Calculated properties

compound	symmetry	system	theory	remark	result
Nb4Pt5Ge5	C2	neutral Pt vacancy (8-fold site), 28-atom cell, from the pure elements	LDA	doubtful: it includes the strain energy of another functional's geometry	ΔEf 3.23 eV
AuPd4La2Sb3	C222, No. 21	-	PBEsol	-	DOS within ~0.4 eV of EF 0.467 states/eV per atom
AlTi4SiN2	P-6m2, No. 187	(11-20) surface, 4.4 Å film	HSE06	doubtful: it includes the strain energy of another functional's geometry	γ_surf 2.28 J/m^2
InAl3P4	Pmm2	-	LDA	-	V/N 21.1 Å³ per atom
Al6Ge5	R-3c	As substituting for Ge (6-fold site), 1 in 30	HSE06	-	substitution energy E_sub 0.13 eV
La2NiZnO6	C2/m	neutral O vacancy (5-fold site), 40-atom cell, from the pure elements	PBEsol	doubtful	ΔEf 2.53 eV
ordered BaS0.5Te0.5	Pmmn, No. 59	-	r2SCAN	-	Hill-averaged shear modulus GH 21.18 GPa; Young's modulus (Voigt–Reuss–Hill average) 53.30 GPa; Poisson's ratio from the Hill-averaged bulk and shear moduli 0.258; aggregate compressional wave velocity VP 3.723 km/s; aggregate shear-wave velocity VS 2.125 km/s; elastic-constant Debye temperature TD 208.3 K
Al4Ni3Ru	P4/mmm, No. 123	Pt atom occupying a Ni lattice site (next to 8 Al and 6 Ni), 1 in 12	BEEF-vdW	doubtful: it includes the strain energy of another functional's geometry	substitution energy E_sub -0.55 eV
TaAg3SSe3	R3m, No. 160	-	PBEsol	-	calculated bandgap energy 1.47 eV
TaHfSi2C4	P3m1, No. 156	(11-20) surface, 4.9 Å film	r2SCAN	-	γ_surf 2.00 J/m^2
SbSeCl	-	I atom occupying a Cl lattice site in a sheet, 1 in 12	rVV10	doubtful	ionization potential (IP) 5.86 eV
Ba2KO6I	R-3, No. 148	-	PBEsol	-	calculated largest gap near EF 2.839 eV; calculated ε(lowest unoccupied) − ε(highest occupied) 2.839 eV
ordered Sn0.1875Ge0.1875Si0.625	Cm, No. 8	In atom occupying a Ge lattice site (site 1 of 3), 1 in 6	r²SCAN+rVV10	-	calculated ε(lowest unoccupied) − ε(highest occupied) 0.000 eV
TiMnRuAl	F-43m	Mo substituting for Mn, 1 in 8	r2SCAN	-	substitution energy E_sub 0.09 eV
Cu2MgSiS2Se2	Fmm2, No. 42	(110) surface, 5.5 Å film	PBEsol	-	γ_surf 0.55 J/m^2
Al2Si2O7	-	(010) slab, about 12 Å thick (on the ordered crystal's own axes), with In for the outermost Al	HSEsol	-	calculated bandgap energy 4.36 eV